Calculated properties

With PET-MAD-S 1.6 (machine-learned potential), we obtain for La4Cu6ZnCdSn8 [I-42m] a shear modulus (Hill average) of 23.03 GPa, a Young's modulus (Hill average) of 63.08 GPa, a highest zone-centre vibration of the computed cell of 220.7 cm⁻¹, an energy of mixing from La2Cu3ZnSn4 and La2Cu3CdSn4 in the P-4m2 structure of 0.612 meV/atom, a Poisson's ratio (Hill average) of 0.369 and a longitudinal speed of sound in a polycrystal of 3.787 km/s.
Calculations on TaV2N3 [R32] with PET-MAD-S 1.6 (machine-learned potential) yield a shear modulus (Hill average) of 244.3 GPa, a Young's modulus (Hill average) of 575.4 GPa, a highest zone-centre vibration of the computed cell of 649.3 cm⁻¹, an energy of mixing from TaN and VN in the P-6m2 structure of -6.203 meV/atom, a Poisson's ratio (Hill average) of 0.178 and a longitudinal speed of sound in a polycrystal of 8.066 km/s.
With PET-OMat-S (machine-learned potential), we obtain for VRuGa [I4mm] a shear modulus (Hill average) of 80.82 GPa, a Young's modulus (Hill average) of 212.0 GPa, an elastic constant C11 of 270.4 GPa, an elastic constant C12 of 173.6 GPa, an elastic constant C13 of 144.5 GPa and an elastic constant C33 of 232.2 GPa.
Calculations on Li4ZrTiO6 [C2] with PBEsol yield a shear modulus (Hill average) of 77.91 GPa, a Young's modulus (Hill average) of 192.7 GPa, a highest zone-centre vibration of the computed cell of 711.5 cm⁻¹, an energy of mixing from Li2TiO3 and Li2ZrO3 in the C2/c structure of 5.562 meV/atom, a Poisson's ratio (Hill average) of 0.237 and a longitudinal speed of sound in a polycrystal of 7.575 km/s.
With PET-OMat-S (machine-learned potential), we obtain for Ta2Mn3Si [P63/mmc] a shear modulus (Hill average) of 86.11 GPa, a Young's modulus (Hill average) of 226.1 GPa, an elastic constant C11 of 321.2 GPa, an elastic constant C12 of 169.4 GPa, an elastic constant C13 of 123.5 GPa and an elastic constant C33 of 336.0 GPa.
With PET-OMat-S (machine-learned potential), we obtain for Ba2LiAg3InGe3 [P-4m2] a shear modulus (Hill average) of 18.52 GPa, a Young's modulus (Hill average) of 49.07 GPa, an elastic constant C11 of 72.13 GPa, an elastic constant C12 of 23.84 GPa, an elastic constant C13 of 41.60 GPa and an elastic constant C33 of 63.82 GPa.
With MACE-MPA-0 (machine-learned potential), we obtain for MnPdAu4Ni6 [Pmm2] a shear modulus (Hill average) of 19.11 GPa, a Young's modulus (Hill average) of 55.06 GPa, a highest zone-centre vibration of the computed cell of 251.9 cm⁻¹, an energy of mixing from MnPd5Ni6 and MnAu5Ni6 in the Pmm2 structure of -5.573 meV/atom, a Poisson's ratio (Hill average) of 0.441 and a longitudinal speed of sound in a polycrystal of 3.753 km/s.
With r²SCAN, we obtain for Ba2NH [P-3m1] a shear modulus (Hill average) of 18.37 GPa, a Young's modulus (Hill average) of 46.60 GPa, an elastic constant C11 of 69.26 GPa, an elastic constant C12 of 37.05 GPa, an elastic constant C13 of 7.60 GPa and an elastic constant C33 of 64.60 GPa.
Calculations on BaNiGa3 [I4mm] with SevenNet-l3i5 (machine-learned potential) yield a shear modulus (Hill average) of 20.74 GPa, a Young's modulus (Hill average) of 55.29 GPa, an elastic constant C11 of 78.93 GPa, an elastic constant C12 of 33.05 GPa, an elastic constant C13 of 46.90 GPa and an elastic constant C33 of 92.07 GPa.
With PET-OMAD-S (machine-learned potential), we obtain for Ta3Nb3W [Cm] a shear modulus (Hill average) of 32.83 GPa, a Young's modulus (Hill average) of 92.65 GPa, a highest zone-centre vibration of the computed cell of 201.4 cm⁻¹, an energy of mixing from Ta6W and Nb6W in the C2/m structure of 6.572 meV/atom, a Poisson's ratio (Hill average) of 0.411 and a longitudinal speed of sound in a polycrystal of 3.973 km/s.
With PBEsol, we obtain for ordered Hg0.4Zn0.6Se [Imm2] a shear modulus (Hill average) of 21.92 GPa, a Young's modulus (Hill average) of 58.49 GPa, a Poisson's ratio (Hill average) of 0.334, a longitudinal speed of sound in a polycrystal of 3.633 km/s, a transverse speed of sound in a polycrystal of 1.813 km/s and an elastic Debye temperature of 207.9 K.
Calculations on In3Al2SbAs4 [Cm] with MACE-MPA-0+D3(BJ) (machine-learned potential) yield a shear modulus (Hill average) of 23.45 GPa, a Young's modulus (Hill average) of 62.45 GPa, a highest zone-centre vibration of the computed cell of 347.9 cm⁻¹, a Poisson's ratio (Hill average) of 0.332, a Vickers hardness (empirical estimate) of 3.541 GPa and a longitudinal speed of sound in a polycrystal of 4.299 km/s.
With PBEsol, we obtain for K2LaO6I [Fm-3m] a shear modulus (Hill average) of 56.77 GPa, a Young's modulus (Hill average) of 145.9 GPa, an elastic constant C11 of 243.2 GPa and an elastic constant C12 of 48.25 GPa.
With MACE-MPA-0 (machine-learned potential), we obtain for YMn2Si [R3m] a shear modulus (Hill average) of 58.13 GPa, a Young's modulus (Hill average) of 146.9 GPa, an elastic constant C11 of 209.2 GPa, an elastic constant C12 of 85.10 GPa, an elastic constant C13 of 53.09 GPa and an elastic constant C33 of 152.6 GPa.
With MACE-MPA-0 (machine-learned potential), we obtain for ordered YGa1.5Al1.5 [R-3m] a shear modulus (Hill average) of 39.45 GPa, a Young's modulus (Hill average) of 99.32 GPa, an elastic constant C11 of 108.8 GPa, an elastic constant C12 of 38.45 GPa, an elastic constant C13 of 48.73 GPa and an elastic constant C33 of 133.3 GPa.
With PET-OMat-S (machine-learned potential), we obtain for Mg2ZnCdTeSe3 [Cm] a shear modulus (Hill average) of 15.97 GPa, a Young's modulus (Hill average) of 42.60 GPa, a highest zone-centre vibration of the computed cell of 297.0 cm⁻¹, a Poisson's ratio (Hill average) of 0.334, a longitudinal speed of sound in a polycrystal of 3.859 km/s and a transverse speed of sound in a polycrystal of 1.926 km/s.
Calculations on Si5C3 [I-42m] with PBEsol yield a shear modulus (Hill average) of 128.2 GPa, a Young's modulus (Hill average) of 307.3 GPa, an elastic constant C11 of 298.2 GPa, an elastic constant C12 of 106.8 GPa, an elastic constant C13 of 110.5 GPa and an elastic constant C33 of 279.6 GPa.
With PET-OMat-S (machine-learned potential), we obtain for Ti4NbCo5 [P4/mmm] a shear modulus (Hill average) of 55.00 GPa, a Young's modulus (Hill average) of 148.0 GPa, an elastic constant C11 of 214.4 GPa, an elastic constant C12 of 113.8 GPa, an elastic constant C13 of 138.4 GPa and an elastic constant C33 of 232.2 GPa.
With SevenNet-0 (machine-learned potential), we obtain for LiCu2TaS4 [P-42m] a shear modulus (Hill average) of 11.91 GPa, a Young's modulus (Hill average) of 30.55 GPa, an elastic constant C11 of 60.66 GPa, an elastic constant C12 of 16.64 GPa, an elastic constant C13 of 8.10 GPa and an elastic constant C33 of 34.46 GPa.
Calculations on Sr4IrPt3Si4 [I-42m] with PET-MAD-S 1.6 (machine-learned potential) yield a shear modulus (Hill average) of 14.88 GPa, a Young's modulus (Hill average) of 36.62 GPa, a highest zone-centre vibration of the computed cell of 363.8 cm⁻¹, a Poisson's ratio (Hill average) of 0.230, a longitudinal speed of sound in a polycrystal of 2.544 km/s and a transverse speed of sound in a polycrystal of 1.506 km/s.
With PET-MAD-S 1.6 (machine-learned potential), we obtain for LaIr2In2 [I4/mmm] a shear modulus (Hill average) of 21.88 GPa, a Young's modulus (Hill average) of 61.64 GPa, an elastic constant C11 of 151.8 GPa, an elastic constant C12 of 77.08 GPa, an elastic constant C13 of 100.5 GPa and an elastic constant C33 of 159.4 GPa.
Calculations on Ni4CuAg2 [Cmcm] with EAM (force field) yield a shear modulus (Hill average) of 36.12 GPa, a Young's modulus (Hill average) of 98.02 GPa, a highest zone-centre vibration of the computed cell of 255.3 cm⁻¹, an energy of mixing from Ni4Cu3 and Ni4Ag3 in the I4/mmm structure of 29.32 meV/atom, a Poisson's ratio (Hill average) of 0.357 and a longitudinal speed of sound in a polycrystal of 4.198 km/s.
With SevenNet-l3i5 (machine-learned potential), we obtain for Rh3Cu3Ni2 [Amm2] a shear modulus (Hill average) of 55.84 GPa, a Young's modulus (Hill average) of 152.3 GPa, a highest zone-centre vibration of the computed cell of 250.7 cm⁻¹, an energy of mixing from Rh3Ni5 and Rh3Cu5 in the Cmmm structure of -7.900 meV/atom, a Poisson's ratio (Hill average) of 0.364 and a longitudinal speed of sound in a polycrystal of 5.072 km/s.
With PET-OMat-S (machine-learned potential), we obtain for Ca2CoCuO4 [Cmmm] a shear modulus (Hill average) of 42.38 GPa, a Young's modulus (Hill average) of 112.9 GPa, a highest zone-centre vibration of the computed cell of 501.4 cm⁻¹, a Poisson's ratio (Hill average) of 0.332, a longitudinal speed of sound in a polycrystal of 6.140 km/s and a transverse speed of sound in a polycrystal of 3.078 km/s.
Calculations on U4N4ICl3 [I4mm] with SevenNet-l3i5 (machine-learned potential) yield a shear modulus (Hill average) of 12.43 GPa, a Young's modulus (Hill average) of 30.98 GPa, a highest zone-centre vibration of the computed cell of 584.5 cm⁻¹ and a Poisson's ratio (Hill average) of 0.246.
With SevenNet-l3i5 (machine-learned potential), we obtain for Fe3Si4 [C2/m] a shear modulus (Hill average) of 59.91 GPa, a Young's modulus (Hill average) of 159.9 GPa, a Poisson's ratio (Hill average) of 0.334, a longitudinal speed of sound in a polycrystal of 6.731 km/s, a transverse speed of sound in a polycrystal of 3.358 km/s and an elastic Debye temperature of 483.4 K.
Calculations on CsRbCu2F6 [I422] with PBEsol yield a shear modulus (Hill average) of 18.46 GPa, a Young's modulus (Hill average) of 46.86 GPa, a highest zone-centre vibration of the computed cell of 512.9 cm⁻¹, an energy of mixing from CsCuF3 and RbCuF3 in the I4/mcm structure of 8.219 meV/atom, a Poisson's ratio (Hill average) of 0.269 and a longitudinal speed of sound in a polycrystal of 3.416 km/s.
With PBEsol, we obtain for AgZnGaTe3 [Cm] a shear modulus (Hill average) of 19.40 GPa, a Young's modulus (Hill average) of 51.39 GPa, a Poisson's ratio (Hill average) of 0.324, a longitudinal speed of sound in a polycrystal of 3.549 km/s, a transverse speed of sound in a polycrystal of 1.810 km/s and an elastic Debye temperature of 196.0 K.
With MACE-MPA-0 (machine-learned potential), we obtain for Cu3NiTe4 [P-43m] a shear modulus (Hill average) of 9.81 GPa, a Young's modulus (Hill average) of 24.92 GPa, an elastic constant C11 of 27.88 GPa, an elastic constant C12 of 13.09 GPa, an elastic constant C44 of 11.86 GPa and a Poisson's ratio (Hill average) of 0.270.
Calculations on Ca3NiAl3Si2 [P-62m] with PBEsol yield a shear modulus (Hill average) of 58.85 GPa, a Young's modulus (Hill average) of 139.4 GPa, an elastic constant C11 of 140.3 GPa, an elastic constant C12 of 31.87 GPa, an elastic constant C13 of 44.98 GPa and an elastic constant C33 of 139.3 GPa.
With PET-OMat-S (machine-learned potential), we obtain for TaVGe [P4/nmm] a shear modulus (Hill average) of 46.02 GPa, a Young's modulus (Hill average) of 127.5 GPa, an elastic constant C11 of 215.8 GPa, an elastic constant C12 of 213.4 GPa, an elastic constant C13 of 118.5 GPa and an elastic constant C33 of 341.4 GPa.
With PET-OMat-S (machine-learned potential), we obtain for CuInTeS [Cc] a shear modulus (Hill average) of 21.28 GPa, a Young's modulus (Hill average) of 56.17 GPa, a highest zone-centre vibration of the computed cell of 272.7 cm⁻¹, an energy of mixing from CuInS2 and CuInTe2 in the I-42d structure of 23.09 meV/atom, a Poisson's ratio (Hill average) of 0.320 and a longitudinal speed of sound in a polycrystal of 3.862 km/s.